formula & system & functional & remark & result \\
\hline
gaseous Rh(Me-amd)(CO) & name: carbonyl(N,N'-dimethylacetamidinato)rhodium & B2GP-PLYP-D3(BJ)//ωB97X-D3(BJ) & not checked against measurements; lacks the spin-orbit correction & anion vertical detachment energy 2.15 eV \\
dissociation of adsorbed SiF2N(CH3)2 into adsorbed SiFN(CH3)2 and an adsorbed F atom on Si-terminated MnP-type RhSi(011) (axes b < a < c) & - & RPBE//rev-vdW-DF2 & - & activation barrier from the adsorbed reactant 0.68 eV \\